Computed values

compound & symmetry & functional & remark & result \\
\hline
LaNbAsO & P4/nmm, no. 129 & r²SCAN & metallic, and in good metals electrons carry most of the heat & bulk over shear modulus 2.03; longitudinal sound speed 4.86 km/s; transverse sound speed 2.65 km/s; mean sound speed 2.96 km/s; Debye temperature 327 K; minimum lattice thermal conductivity 0.78 W/(m K) \\
Sr3Ag4Si4 & Immm & r²SCAN & - & states at the Fermi level 0.41 per eV per atom \\
La3Ru2Zn & P4/mmm, no. 123 & r²SCAN & - & states at the Fermi level per eV per atom of its element (La 5d) 0.59; states at the Fermi level per eV per atom of its element (La 4f) 0.10; states at the Fermi level per eV per atom of its element (Ru 4d) 0.69; states at the Fermi level per eV per atom of its element (Zn 3d) 0.009 \\
Na16Ba6N & Im-3m, no. 229 & r²SCAN & - & log moment slope with log volume 1.24; hydrostatic bulk modulus 9.3 GPa \\
RbNa2Ag3As2 & R-3m, no. 166 & r2SCAN+rVV10 & - & electron effective mass 0.22 electron masses \\
CaRhZnSi2 & I-4m2 & r²SCAN & - & states at the Fermi level 0.50 per eV per atom \\
Na6(SO4)2IF & Fm-3m, no. 225 & r²SCAN & - & formation energy -2.01 eV per atom \\
Mg3CoPd2Sn3 & P-62m & r²SCAN & - & formation energy -0.37 eV per atom \\
LiYbW2O8 & P2/c, no. 13 & r2SCAN shifted to the HSE06 gap & - & refractive index at 589 nm (at 3° from b) 1.92; refractive index at 589 nm (nearly perpendicular to the bc plane) 1.95; refractive index at 589 nm (at 4° from c) 2.01 \\
RbPO3 & P2_1/c, no. 14 & r2SCAN shifted to the HSE06 gap & - & refractive index at long wavelengths 1.50; electronic permittivity 2.26; refractive index at 589 nm 1.51; birefringence at long wavelengths 0.028; birefringence at 589 nm 0.029; Abbe number 82 \\
SrMnS2 & P2_1/c, no. 14 & r²SCAN & - & mean spins with what they induce (Mn) 4.78 μB \\
Ba2MgGa3Sn4 & P-4m2, no. 115 & r²SCAN & - & elastic constant (C11) 67.6 GPa; elastic constant (C12) 42.2 GPa; elastic constant (C13) 27.8 GPa; elastic constant (C33) 69.6 GPa; elastic constant (C44) 28.5 GPa; elastic constant (C66) 15.8 GPa \\
TiTa4Mo5 & P4/mmm, no. 123 & r²SCAN & - & nearest neighbours (Ti–Mo) 2.76 Å; nearest neighbours (Ta–Mo) 2.77 Å \\
Na3Fe2S4 & Pnma, no. 62 & r²SCAN & - & formation energy -1.04 eV per atom \\
Bi4O4Se3 & Amm2, no. 38 & r²SCAN & - & volume 19.8 Å³ per atom \\
MgRh3In3 & R-3m, no. 166 & r²SCAN & - & mean Bader charge (Mg) 1.59 e; mean Bader charge (Rh) -1.00 e; mean Bader charge (In) 0.47 e \\
V3GaCN & P-3m1, no. 164 & r²SCAN & - & mean Bader basin volume (V) 8.9 Å³; mean Bader basin volume (Ga) 18.0 Å³; mean Bader basin volume (C) 10.5 Å³; mean Bader basin volume (N) 10.1 Å³ \\
Nb2Ir2InBi & I-42d, no. 122 & r²SCAN & - & energy above hull 21 meV/atom; cohesive energy 5.70 eV/atom; density 12.09 g/cm³; formation energy with spin-orbit coupling -0.372 eV/atom \\
MgTiN2 & I41/amd & r²SCAN & - & shear modulus 173 GPa; Young's modulus 415 GPa; Poisson ratio 0.20; density 4.29 g/cm³; hydrostatic bulk modulus 229 GPa; universal anisotropy index 0.19 \\
LiPaPd2As2 & P-3m1 & r²SCAN & - & hole mass (in the ab plane) 1.4 m_e; hole mass (along c) 2.2 m_e \\
La4CoPdI2 & P2/m, no. 10 & r2SCAN+rVV10 & - & plasma frequency 2.26 eV; rms Fermi velocity 3.19 ×10⁵ m/s; resistivity times mean free path 33.2 ×10⁻¹⁶ Ω m²; lowest plasma frequency 0.76 eV; highest plasma frequency 3.52 eV; resistivity times mean free path along best axis 13.9 ×10⁻¹⁶ Ω m² \\
Cu2HfBr6 & R-3 & r2SCAN+rVV10 & - & electron effective mass 0.95 electron masses \\
CsTlY2S4 & P-6m2, no. 187 & r2SCAN+rVV10 & - & calculated least direct gap with spin-orbit coupling 2.92 eV \\
Gd2CF2 & P-3m1 & r²SCAN & - & electron mass (in the ab plane) 0.58 m_e; electron mass (along c) 0.99 m_e \\